Calculated properties

amorphous SiO2 with 4.1 Si-CH3 per nm², reacted XeF2 (split into Xe (with no bond to the surface), CH3F (with CH3 from the slab, with no bond to the surface) and F (on Si)), coverage 0.69 per nm² | r²SCAN on r²SCAN+rVV10 geometries (remark: one small patch, and a learned potential made the glass; other products may be lower) | ΔE_vac relative to the adsorbate-free surface: 0.28 eV
dimerized Si(100) (2×1) fully covered by OH/H pairs, one per dimer, with the OH groups in line along one side of the row, adsorbed product of the step O-H* + HfCl4 → O-HfCl3* + HCl, 0.85 nm⁻² coverage | r²SCAN on r²SCAN+rVV10 geometries (remark: the product may have lower forms) | ΔE_vac relative to the adsorbate-free surface: 1.01 eV
(-111)-oriented monoclinic HfO2 after surface hydroxylation (2.3 × 10¹⁴ terminal and 2.3 × 10¹⁴ bridging OH groups/cm²), adsorbed product of the step O-MoF5* + H2O → O-MoF4(OH)* + HF (earlier: MoF6 binds at O-H and loses F as HF), 0.76 nm⁻² coverage | r²SCAN on r²SCAN+rVV10 geometries (remark: the product may have lower forms) | ΔE_vac relative to the adsorbate-free surface: -0.01 eV
amorphous Si3N4 bearing 4.3 NH2 groups and 4.3 NH groups per square nanometer, reacted W(CO)6 (inserted into a surface Si-N bond), 0.86 nm⁻² coverage | r²SCAN on r²SCAN+rVV10 geometries (remark: one small patch, and a learned potential made the glass; the surface is metastable, as it has a lower form; other products may be lower) | ΔE_vac relative to the adsorbate-free surface: 1.74 eV
hydroxyl-covered (0001) face of alpha-Al2O3 bearing 15.3 bridged OH groups per square nanometre, intact adsorbed GaF3, 0.73 nm⁻² coverage | r²SCAN on r²SCAN+rVV10 geometries | ΔE_vac relative to the adsorbate-free surface: 1.01 eV
InGaZnO4 (amorphous, bare surface), intact adsorbed H2O2, 0.86 nm⁻² coverage | r²SCAN on r²SCAN+rVV10 geometries (remark: one small patch, and a learned potential made the glass; at best metastable, as a reacted form is lower) | ΔE_vac relative to the adsorbate-free surface: -0.19 eV